compound; method; remark; W-Cl separation at the saddle point for the dissociating bond [angstrom]; forming Cl-Si bond distance at the TS [angstrom]; magnitude of the imaginary vibrational wavenumber at the saddle point, slab kept rigid [1/cm]; total net Bader charge of the adsorbed species in the TS geometry [e]; zero-point energy correction to the forward activation energy [eV]
adsorbed WCl5 + adsorbed Si → adsorbed WCl4 + adsorbed SiCl on Si-terminated tetragonal WSi2(112); rev-vdW-DF2; "a lower path, on which other bonds change too, may exist; a reactant or product has no intact minimum"; 3.08; 2.25; 126; -1.26; -0.01